DFT results

| Formula | Case | Method | Remark | Dissociation energy (T = 0 K) [eV] |
|---|---|---|---|---|
| gas-phase dissociation SiH2Ph⁻ → SiH2⁻ + Ph | - | ωB97M-V//ωB97X-D3(BJ) | not checked against measurements | 3.71 |
| loss of Br⁻ from gaseous ZrBr3⁻ to give ZrBr2 | - | ωB97M-V//ωB97X-D3(BJ) | not checked against measurements; a ground state's spin is unsure | 2.80 |
| gas-phase dissociation SnMe3(O2CH)⁺ → SnMe3⁺ + O2CH | - | ωB97M-V//ωB97X-D3(BJ) | not checked against measurements | 2.02 |
| dissociation of gas-phase CuF(NH2)⁺ into Cu(NH2)⁺ and F | - | ωB97M-V//ωB97X-D3(BJ) | not checked against measurements; the double hybrid and the other functionals disagree; a ground state's spin is unsure | 2.24 |
| the gas-phase dissociation Ru(Me-amd)(CO)⁺ → Ru(CO)⁺ + Me-amd | Me-amd: N,N'-dimethylacetamidinato | ωB97M-V//ωB97X-D3(BJ) | not checked against measurements | 4.36 |
| gas-phase dissociation WOCl4(OMe2)⁻ → WCl4(OMe2) + O⁻ | - | ωB97M-V//ωB97X-D3(BJ) | not checked against measurements | 7.74 |
| the gas-phase dissociation SiH3(OAc)⁻ → SiH3 + OAc⁻ | - | ωB97M-V//ωB97X-D3(BJ) | not checked against measurements; the ion is at best metastable | 1.16 |
| the gas-phase dissociation SiFClBrI⁺ → SiFClBr⁺ + I | - | ωB97M-V//ωB97X-D3(BJ) | not checked against measurements | 1.13 |